[r2SCAN+rVV10] GdPSe₃S (space group P-1): effective mass of electrons = 0.99 m_0
[r2SCAN+rVV10] Ca(SCN)₂·4H₂O (space group P3₂21): effective mass of electrons = 0.82 m_0
[r2SCAN+U] Mg₃Co₂O₇ (space group Cmc2₁): effective mass of electrons = 1.30 m_0
[r2SCAN+rVV10] CsGaSbH (space group P3m1): effective mass of electrons = 0.09 m_0
[r2SCAN] Na₂ScTiS₄ (space group P2/m): effective mass of electrons = 1.10 m_0
[r2SCAN+rVV10] PbGa2Se2S2 (space group Cccm): effective mass of electrons = 0.42 m_0
[r2SCAN+rVV10] CoPaTe₂ (space group P1): effective mass of electrons = 1.20 m_0
[r2SCAN+U] Bi5FeTi3O15 (space group Cm): effective mass of electrons = 2.20 m_0
[r2SCAN] Bi₃O₄F (space group C2/c): effective mass of electrons = 0.62 m_0
[r2SCAN] PbTiO₃ (space group Imma): effective mass of electrons = 0.77 m_0
[r2SCAN+rVV10] C₁₂H₂₄Br₂N₆S₃Zn (space group R3): effective mass of electrons = 6.30 m_0
[r2SCAN+U+rVV10] LiAgMnI₄ (space group I-4): effective mass of electrons = 1.00 m_0
[r2SCAN+U] K2LiFeCl6 (space group Fm-3m): effective mass of electrons = 8.90 m_0
[r2SCAN] Li₃YSe₃ (space group R-3): effective mass of electrons = 1.20 m_0
[r2SCAN] VSbO₅ (space group C2/c): effective mass of electrons = 1.30 m_0
[r2SCAN+rVV10] C15H10CsNO5 (space group P21): effective mass of electrons = 5.90 m_0